First-principles data

formula & case & method & remark & core-level C 1s binding-energy shift (relative to C bonded to 2 H, N and C in gaseous BuNH2) [eV] \\
\hline
SiO2 (amorphous, 4.1 surface F per nm²) & C atom (bonded to 2 H, N and C) of intact adsorbed BuNH2, θ = 0.69 nm⁻² & PBEsol ΔSCF on r²SCAN+rVV10 geometries & not checked against measurements; one small patch, and a learned potential made the glass; the surface is metastable, as it has a lower form & 1.21 \\